First-principles data

At the r2SCAN+rVV10 level, HgPb2Cl4 (#12) shows an E_f of -1.12 eV/atom. At the r2SCAN+rVV10 level, the 119Sn Mössbauer spectrum of SnAuYSe3 (#62) shows a δ(Sn) relative to CaSnO3 or SnO2 of 3.18 mm/s, a Sn Mössbauer ΔEQ of -1.09 mm/s, an electric field gradient (EFG) Vzz at tin nuclei of 12.3 ×10²¹ V/m² and a Sn-site field-gradient asymmetry parameter of 0.63. At the r2SCAN level, AlZnCu2Se4 (#121) shows a computed energy band gap of 0.00 eV. According to r2SCAN, RuBiO4 (#63) has a B0 of 136 GPa. According to r2SCAN, Pt2Mg3Ba (#12) has a Ba 5d projected DOS at the Fermi level (states/eV per Ba atom) of 0.45 and a Pt 5d projected DOS at the Fermi level (states/eV per Pt atom) of 0.14. At the r2SCAN level, hexagonal Co2Ge (P63/mmc) shows a number of 3d electrons per cobalt atom in filled states of 7.9, a centre of gravity of the occupied Co 3d states with respect to the Fermi energy of -2.00 eV, a number of 4s electrons per germanium atom in filled states of 1.4, a centre of gravity of the occupied Ge 4s states with respect to the Fermi energy of -9.93 eV, a number of 4p electrons per germanium atom in filled states of 3.1 and a centre of gravity of the occupied Ge 4p states with respect to the Fermi energy of -4.65 eV. At the r2SCAN level, InRh4Ta3 (#51) shows an average interband dielectric loss factor ε″ over the 800–2500 nm band of 52. At the r2SCAN+U level, Fe2Ni2Li3O8 (#2) shows an effective mass of holes at an angle of 12° to [111] of 0.94 m0, an effective mass of holes at an angle of 17° to [1−1−1] of 1.4 m0 and an effective mass of holes at an angle of 14° to [01−1] of 5.6 m0. According to r2SCAN+U shifted to the HSE06 gap, USrKCl6 (#163) has a refractive index n (λ → ∞) of 1.64, an electronic contribution to the dielectric constant of 2.68, a n(589 nm) of 1.67, a Δn (long-wavelength limit) of 0.029, a Δn at 589 nm of 0.032 and an Abbe number (νd) of 24. At the HSE06 level, PdKPS4 (#136) shows a computed direct band gap of 2.64 eV and a computed Eg (with SOC) of 2.63 eV. According to r2SCAN, silver niobate (#57) has a ⟨V_Bader⟩(Ag) of 16.5 Å³, a ⟨V_Bader⟩(Nb) of 9.0 Å³ and a ⟨V_Bader⟩(O) of 11.9 Å³. According to r2SCAN + spin-orbit coupling, GaCa2SbO6 (#14) has a spin splitting of the valence band of 0.00 meV, a valence-band spin-splitting coefficient α of 0.00 eV Å, an energy separation of the spin-split conduction bands of 0.00 meV and a spin-splitting strength α in the conduction band of 0.00 eV Å. At the r2SCAN+U level, Fe4OF6 (#2) shows an electron DOS effective mass of 0.57 m0, a CB effective density of states at 300 K of 1.1e+19 per cm³, a ΔE to next CB (same spin) of 0.82 eV, an effective hole mass for density of states calculations of 31 m0, an effective DOS Nv (T = 300 K) of 4.4e+21 per cm³ and an energy separation to the next valence band of the same spin of 0.01 eV. According to r2SCAN, AlPd2Ca2 (#71) has a B0 of 66 GPa. According to r2SCAN+rVV10, SeBr2Cl3F6 (#12) has an E_f of -1.01 eV/atom. According to r2SCAN+rVV10, La2YScBi4 (P2/m) has an unscreened Drude plasma frequency ħω_p of 1.72 eV, a smallest principal Drude plasma energy ħω_p of 1.66 eV, a lowest bulk plasmon energy of 13.37 eV, a fraction of incident sunlight absorbed by an opaque specimen of 57 %, a visible light transmission (VLT) through a 10 nm film of 32 % and a bandwidth of hyperbolic dispersion of 0.00 eV.